crystal & space group & system & measured & functional & remark & γ_surf [J/m²] \\
\hline
hexagonal BaTlSb & #186 & (101̄0) face, 16.7-Å-thick slab & - & HISS & doubtful: it includes the strain energy of another functional's geometry & 0.67 \\
PdPt2Sb2 & R-3m & (11-20) surface, 8.0 Å film & - & r²SCAN+SOC & doubtful: it includes the strain energy of another functional's geometry & 1.18 \\
RbLuO2 & P63/mmc & (11-20) surface, 6.8 Å film & - & DFT-PBEsol & - & 0.89 \\
ramsdellite TiO2 & Pnma & (100) surface, 18.8 Å film & TiO2 (rutile, P42/mnm): mean surface energy 2.2 J/m² (calorimetry) & HSE03 & doubtful: it includes the strain energy of another functional's geometry & 0.53 \\
tetragonal RhPd₄Ni₄ & #139 & (110) face, 11.2-Å-thick slab & - & r²SCAN+rVV10 & - & 2.10 \\
rhombohedral HfInSe₂ & #160 & (112̄0) face, 5.4-Å-thick slab & - & DFT-PBEsol & - & 0.64 \\
monoclinic Ta₂MoGe₂Si₄ & #5 & (001) face, 13.2-Å-thick slab & - & DFT-HSE06 & doubtful: it includes the strain energy of another functional's geometry & 2.14 \\
tetragonal Sc₅SiSe₄ & #87 & (100) face, 12.8-Å-thick slab & - & DFT-HSE06 & doubtful: it includes the strain energy of another functional's geometry & 0.93 \\
TaMn4Al3 & P4/mmm & (110) surface, 10.6 Å film & - & DFT-r2SCAN & - & 1.80 \\
Mg3Zn2Sn & P4/mmm & (110) surface, 9.4 Å film & - & DFT-HSE06 & doubtful: it includes the strain energy of another functional's geometry & 0.60 \\
rhombohedral Pt₂PdNi₄ & #160 & (112̄0) face, 4.0-Å-thick slab & - & r²SCAN+rVV10 & doubtful: it includes the strain energy of another functional's geometry & 2.40 \\
YbNi2P2 & I4/mmm & (100) surface, 9.6 Å film & - & r²SCAN+rVV10 & - & 1.84 \\
tetragonal CdHgTe₂ & #122 & (110) face, 6.9-Å-thick slab & - & DFT-PBEsol & - & 0.24 \\
orthorhombic Rb₂TiF₅ & #71 & (010) face, 15.8-Å-thick slab & - & DFT-HSE06 & doubtful: it includes the strain energy of another functional's geometry & 0.49 \\
monoclinic Al₅P₃As₂ & #5 & (100) face, 13.2-Å-thick slab & - & DFT (LDA) & doubtful: it includes the strain energy of another functional's geometry & 1.56 \\
YScIn2N4 & I-4m2 & (100) surface, 9.4 Å film & - & DFT-r2SCAN & - & 0.99 \\
tetragonal CoPd₃Ni₄ & #139 & (100) face, 9.2-Å-thick slab & - & DFT-PBEsol & - & 2.22 \\
tetragonal La₅InSe₄ & #87 & (110) face, 13.7-Å-thick slab & - & PET-OMat-S (machine-learned potential) & - & 0.64 \\
tetragonal Mg₂La₃In & #123 & (110) face, 5.5-Å-thick slab & - & r²SCAN+rVV10 & - & 0.93 \\
tetragonal V₂In & #139 & (110) face, 8.9-Å-thick slab & - & PET-OMAD-S (machine-learned potential) & - & 1.72 \\
tetragonal MgPt₅Al₂ & #139 & (100) face, 6.0-Å-thick slab & - & DFT-HSE06 & doubtful: it includes the strain energy of another functional's geometry & 1.76 \\
monoclinic Sc₆SiSe₅ & #12 & (010) face, 5.7-Å-thick slab & - & DFT-PBEsol & - & 0.95 \\
tetragonal AgSO₄ (silver(II) sulfate) & #82 & (100) face, 8.8-Å-thick slab & - & MS-PBEl & doubtful: it includes the strain energy of another functional's geometry & 0.09 \\
orthorhombic Pb₃CdS₄ & #44 & (100) face, 10.1-Å-thick slab & - & DFT-PBEsol & - & 0.54 \\
tetragonal SmMnSi & #129 & (100) face, 5.9-Å-thick slab & - & PBEsol+SOC & - & 1.46 \\
RbICl & P-1 & (100) surface, 18.3 Å film & - & DFT-PBEsol & - & 0.16 \\
tetragonal Mg₂PtSn & #123 & (110) face, 6.6-Å-thick slab & - & vdW-DF2 & - & 0.64 \\
TaIr2 & Cmmm & (010) surface, 18.0 Å film & - & BLYP & doubtful: it includes the strain energy of another functional's geometry & 2.66 \\
tetragonal KNaSmTaO₅ & #129 & (100) face, 5.7-Å-thick slab & - & DFT-r2SCAN & - & 0.78 \\
orthorhombic CdHg₃ZnTe₅ & #44 & (100) face, 9.1-Å-thick slab & - & PET-OMAD-S+D3(BJ) (machine-learned potential) & - & 0.42 \\
monoclinic NaLiZnSe₂ & #12 & (010) face, 6.1-Å-thick slab & - & DFT-PBEsol & - & 0.53 \\
monoclinic TaW₂Mo₈ & #12 & (001) face, 11.9-Å-thick slab & - & DFT-HSE06 & doubtful: it includes the strain energy of another functional's geometry & 3.68 \\